Computed values

According to RPBE on rescaled r2SCAN geometries, a freestanding 1.45-nm-thick (111)-oriented thin film of Cu [Fm-3m, No. 225] (7-atomic-layer film with current flowing along [1-21] at 300 K) (remark: not checked against measurements) has a ballistic conductance per width G/W at -0.2 eV relative to the Fermi level of 19.7 G₀/nm, a ballistic conductance per width G/W at -0.1 eV relative to the Fermi level of 20.1 G₀/nm, a ballistic conductance per width G/W at +0.1 eV relative to the Fermi level of 20.6 G₀/nm and a ballistic conductance per width G/W at +0.2 eV relative to the Fermi level of 20.6 G₀/nm.
According to PBEsol on rescaled r2SCAN geometries, a free-standing 0.51 nm thick (111) film of CoSi2 [Fm-3m] (5 atomic layers, both faces Si-terminated and cut 1.53 Å above the next Si layer, 300 K, current along [10-1]) (remark: not checked against measurements) has a ballistic conductance per width G/W at -0.2 eV relative to the Fermi level of 7.30 G₀/nm, a ballistic conductance per width G/W at -0.1 eV relative to the Fermi level of 6.50 G₀/nm, a ballistic conductance per width G/W at +0.1 eV relative to the Fermi level of 6.09 G₀/nm and a ballistic conductance per width G/W at +0.2 eV relative to the Fermi level of 5.83 G₀/nm.
At the r2SCAN on rescaled PBEsol geometries level, a freestanding 0.41-nm-thick (111)-oriented thin film of AlCo [Pm-3m, No. 221] (5 atomic planes, both outermost planes Al, [10-1] transport at 300 K) (remark: not checked against measurements) shows a ballistic electrical conductance per unit transverse length of 4.95 G₀/nm, a Sharvin conductance per unit cross section GSh/A of 0.942 ×10¹⁵ S/m², a ratio of ballistic conductance per cross-sectional area to that of the bulk of 2.48 and a conductivity ratio σ/σ_bulk assuming equal, constant relaxation times of 1.43.
At the PBEsol + non-self-consistent spin-orbit coupling on rescaled r2SCAN geometries level, a freestanding 1.09-nm-thick (110)-oriented thin film of Ir [Fm-3m, No. 225] (8 layers of atoms, upper face decorated with ordered oxygen adatoms (9.5 nm⁻²), J ∥ [1-10], T = 300 K) (remark: not checked against measurements) shows a ballistic electrical conductance per unit transverse length of 18.4 G₀/nm, a Sharvin conductance per unit cross section GSh/A of 1.32 ×10¹⁵ S/m², a ratio of ballistic conductance per cross-sectional area to that of the bulk of 0.678 and a conductivity ratio σ/σ_bulk assuming equal, constant relaxation times of 0.392.